Computed values

With DFT-PBE, we obtain for orthorhombic ordered Ba$_{0.5}$Sr$_{0.5}$Fe$_2$Se$_3$ (space group Amm2, no. 38) (FM ordering) an a-axis length of 5.348 Å, a cell length b of 9.085 Å, a c of 12.14 Å, a ρ of 5.194 g/cc and a mean nearest-neighbour (NN) spacing of 2.578 Å. With GFN1-xTB (tight binding), we obtain for rhombohedral GeSi$_6$C$_7$ (space group R3m, no. 160) (+1% strain along [11$\bar{2}$0], no Poisson relaxation) a harmonic average of the effective mass of holes over crystal directions of 0.920 m₀. With DFT-PBE, we obtain for Al2PAs (space group R3m) (at 1.5 GPa) an a-axis length of 3.946 Å, a c of 19.34 Å, a ρ of 3.054 g/cc, a mean nearest-neighbour (NN) spacing of 2.395 Å, a shortest P–neighbor distance in the first coordination shell of 2.372 Å and a longest P bond length in the first coordination shell of 2.398 Å. Calculations on trigonal NbWAl$_{10}$ (space group P312, no. 149) (+3% (0001) biaxial strain) with DFT-r2SCAN yield a lattice strain Δd/d$_0$ of the (0001) planes of -1.470 %. With MACE-MPA-0 (machine-learned potential), we obtain for YSc2AlN4 (space group R-3m) a second-order elastic constant C$_{44}$ of 123.4 GPa, a Poisson's ratio (Voigt–Reuss–Hill average) of 0.236, a longitudinal sound speed in the polycrystalline material of 8.605 km s⁻¹, a transverse elastic wave velocity in the polycrystal of 5.055 km s⁻¹ and an elastic Debye temperature θ$_D$ of 737.8 K. Calculations on trigonal GaAl$_2$ (space group P$\bar{3}$m1, no. 164) with PW91 yield a mean density of states in a window of roughly ±0.2 eV centred on E$_F$ of 0.390 states/eV per atom and an average v$_F$ of 13.68 10⁵ m/s. With DFT-PBE, we obtain for tetragonal ordered Cd$_{0.5}$Hg$_{0.5}$O (space group P4/mmm, no. 123) (+3% (001) biaxial strain, out-of-plane dimension fixed) (remark: doubtful) an E$_{strain}$ of 16.86 meV/atom. Calculations on zinc-blende BP (space group F-43m) with rSCAN (remark: doubtful: it includes the strain energy of another functional's geometry) yield a ΔE relative to the WZ phase of -14.29 meV/atom. Calculations on rhombohedral ordered LiTa$_{0.5}$Nb$_{0.5}$O$_3$ (space group R$\bar{3}$, no. 148) with DFT-PBE yield a harmonic average of the effective mass of holes over crystal directions of 1.794 m₀, a VRH shear modulus G of 98.12 GPa, a Hill Young's modulus E$_H$ of 239.2 GPa, a second-order elastic constant C$_{11}$ of 262.6 GPa and a second-order elastic constant C$_{12}$ of 49.03 GPa. Calculations on a sheet of TiSSe with DFT-PBE yield an E$_{vac}$ − E$_F$ of 5.45 eV. With DFT-r2SCAN, we obtain for a two-dimensional crystal of SnSe (remark: doubtful: it relaxed to a cell whose proportions differ from the given one's by over 8%) an electron affinity (EA) of 3.25 eV. With WC, we obtain for tetragonal ordered AlP$_{0.8}$As$_{0.2}$ (space group I$\bar{4}$m2, no. 119) an average volume per atom of 21.2 Å^3/atom. Calculations on monoclinic CoNi$_3$Ge$_2$Si$_2$ (space group Pm, no. 6) with PET-OMat-S (machine-learned potential) yield an average volume per atom of 12.8 Å^3/atom. Calculations on tetragonal Sc$_2$PBr (space group P4/mmm, no. 123) with DFT (LDA) (remark: doubtful) yield a mean density of states in a window of roughly ±0.4 eV centred on E$_F$ of 0.913 states/eV per atom. Calculations on NbMnCoAl (space group F-43m) with MACE-MPA-0 (machine-learned potential) yield a lowest q = 0 optical phonon frequency ν$_{opt}$ (minus sign if imaginary) of 210.9 cm⁻¹. Calculations on tetragonal ordered SrHf$_{0.5}$Ti$_{0.5}$O$_3$ (space group P4/mmm, no. 123) ([100] axis strained uniaxially by +1.5%) with DFT-PBEsol yield an electron effective mass m* of 0.61 m₀.